According to rev-vdW-DF2, BaSr2S3 [C2/m] has an energy relative to the Immm order of -4.053 meV/atom.
At the TM level, AlGaB4 [Fmm2] (remark: doubtful: it includes the strain energy of another functional's geometry) shows an energy relative to the Immm order of -3.470 meV/atom.
At the HSE06 level, Lu2SSe2 [C2] shows an energy relative to the Immm order of -4.364 meV/atom.
At the PBEsol level, MgSn2Se3 [C2/m] (C2/m order) shows an energy relative to the Immm order of -0.671 meV/atom.
At the SCAN level, NaIn2Br3 [C2/m] (C2 order with 50% unlike pairs) (remark: doubtful: it includes the strain energy of another functional's geometry) shows an energy relative to the Immm order of 0.548 meV/atom.
According to PBEsol, Y2S2Se [Imm2] has an energy relative to the Immm order of 27.63 meV/atom.
According to optB88-vdW, Ba6Au3Sb2As [C2/c] (remark: doubtful: it includes the strain energy of another functional's geometry) has an energy relative to the Immm order of -0.069 meV/atom.
At the HSE06 level, Ba2SrO3 [C2/m] (atomic ordering with C2/m symmetry) shows an energy relative to the Immm order of -0.327 meV/atom.